DFT results

DFT (PBEsol) run on BaInAu2Zn [I-4m2] finished: volume = 23.9 Å3/atom
PET-OMat-S (machine-learned potential) run on Ca2Cu2Ga [#12] finished: volume = 21.0 Å3/atom
hybrid DFT (HSE06) run on TlLiCu2Br4 [#23] finished: volume = 29.7 Å3/atom
DFT (r2SCAN) run on ordered ZnS0.4Te0.6 [#119] finished: volume = 24.7 Å3/atom
DFT (LDA) run on ZrNi4Sn [F-43m] finished: volume = 12.9 Å3/atom
DFT (r2SCAN) run on AuAgCl6 [#148], -1% biaxial strain parallel to (0001) finished: volume = 24.0 Å3/atom
DFT (LDA) run on tetraarsenic triselenide (As4Se3) [#166], 1.5 GPa finished: volume = 20.7 Å3/atom
DFT (r2SCAN) run on ordered GaP0.8Sb0.2 [#8] finished: volume = 21.7 Å3/atom
HISS run on Ge3Si6C [Cm] finished: volume = 18.5 Å3/atom
PET-MAD-S 1.6+D3(BJ) (machine-learned potential) run on 1T-stannic sulfide finished: volume = 22.9 Å3/atom
optB88-vdW run on Rb2Li2SiO4 [#12] finished: volume = 12.1 Å3/atom
hybrid DFT (HSE06) run on SnGe2Si2C [#1] finished: volume = 19.1 Å3/atom
r²SCAN+D3(BJ) run on monoclinic silicon monoarsenide [#12] finished: volume = 22.7 Å3/atom
SevenNet-l3i5+D3(BJ) (machine-learned potential) run on LiHfNO [#59] finished: volume = 10.5 Å3/atom
DFT (LDA) run on PdIn [P63/mmc] finished: volume = 19.3 Å3/atom
DFT (r2SCAN) run on CSi3 [Pmmn] finished: volume = 14.8 Å3/atom